DFT results

* V2W3Al (C2/m): DFT-r2SCAN elastic constant C46 -5.3 GPa